First-principles data

A neutral carbon interstitial defect in PtPd₃ (#139) (32-atom host supercell) was studied in r²SCAN, where its DOS within ~0.4 eV of EF equals 1.436 states/eV per atom.

A neutral vacancy on the lead sublattice (site 1 of 4) in Pb₆SeTe₅ (#47) (pure-element reservoirs, 24-atom supercell) was studied in r²SCAN, where its E_f equals 2.3 eV.

Within TM, a zinc dopant on an iron site in Na₃FeF₆ (#14) (sublattice concentration 1/4) is found to have a calculated largest gap near EF of 1.341 eV and a calculated E_gap (HOMO-LUMO) of 0.000 eV.

Sc₃AlN₄(010) (#59) (film thickness 11.1 Å) was studied in GGA-PBEsol, where its ionization energy equals 3.8 eV.